Simulation summary

Crystal, Symmetry, Case, Method, Remark, Result
clean GaN(10-10) surface, -, "ordered monolayer of the carboxylic acid C13H10O2 (R-COOH → RCOO* + H*, R = biphenyl-4-yl, H* on a surface anion), 4.06 molecules per nm², 2 per cell", BEEF-vdW on rev-vdW-DF2 geometries, not checked against measurements, "per-molecule reaction energy ΔEr (from the uncoated surface and gaseous reactant, ΔEr < 0 favorable) -3.48 eV"
fluorine substituting for oxygen in amorphous indium gallium zinc oxide (In:Ga:Zn = 1:3:2), -, "at an O site originally bonded to Ga at 1.82 Å, Ga at 1.88 Å, Zn at 1.94 Å", HSE06 (relaxed in HSE06), a learned potential made the glass; not checked against measurements; one site in one model, "Fermi level, counted upwards from the conduction band minimum, at which the ion takes two electrons and parts into a neutral O vacancy and a distant ion (charge +1) 0.11 eV"
single interstitial Ca atom in a-LaAlO3, -, Fermi level at mid-gap, DD-PBE0 on r2SCAN geometries, not checked against measurements; a learned potential made the glass, most stable charge state 2 e
chlorine–oxygen-vacancy complex in the vicinity of the Si(001)–Al2O3 interface, -, "0.2 Å into the amorphous Al2O3 from interface 1, the upper (001) face of Si against Al2O3", DFT-r2SCAN, one site in one model; shallow levels aren't counted, Fermi-level-independent charge state within the band gap of Si 1 e
α-cristobalite SiO2(101) with 4.9 single silanols per nm², -, "reaction O-Si(OEt)3* + O → O-Si(OEt)2(OCHMe)* + OH (hydrogen abstraction by a radical; following O-H* + Si(OEt)4 → O-Si(OEt)3* + EtOH; the grafted Si is bonded to one O of the surface), 1.63 nm² cell", HSE06-D3(BJ)//r2SCAN+rVV10, -, calculated HOMO–LUMO gap of the thin slab before reaction (including surface states) 7.08 eV; highest occupied orbital energy E_HOMO of the unreacted slab (vacuum level at zero) -7.99 eV; vacuum-referenced LUMO level of the slab prior to the reaction -0.90 eV; calculated thin-slab Eg including surface states after reaction and desorption of any gaseous byproduct 3.88 eV; vacuum-referenced highest occupied level of the reacted slab once any volatile product has desorbed -5.04 eV; energy of the slab's lowest unoccupied state relative to the vacuum level after reaction and removal of any gas-phase product -1.16 eV
o-HfO2, Pca21, "O_i–Si_Hf complex, charge -2, at a 3-fold site of O, C1 symmetry", HSE06 at r2SCAN's lattice, -, mean separation of the defect's silicon atom from 4 neighbouring oxygen atoms 1.676 Å; d_min(O–Si) at the defect 1.658 Å
bare Ir(111), -, "Co atom (in C11H10Co2O5; bonded to 4 C and Co, and to Ir of the surface) of the adsorbed product of the step CCTBA → CO* + C11H10Co2O5* (CCTBA dissociates at its Co-C bond), coverage 0.98 per nm²", r2SCAN+rVV10, the product may have lower forms, shortest Co–C bond 1.88 Å; d_max(Co–C) 1.99 Å; interatomic distance between bonded Co atoms 2.49 Å; Co–Ir bond length to the surface 2.73 Å; perpendicular height above the outermost heavy atom of the adsorbate-free substrate 2.3 Å
"Si(111), with one OH on each top Si atom", -, "band of the Hf-Cl stretch of Cl bonded to Hf (mixed with the motion of the slab's own bonds; 2 modes per cell) at the reacting site after the step O-H* + HfCl4 → O-HfCl3* + HCl, 1.2 nm² cell", rev-vdW-DF2, an idealized termination; the product may have lower forms, mean bond distance of the stretching bonds 2.369 Å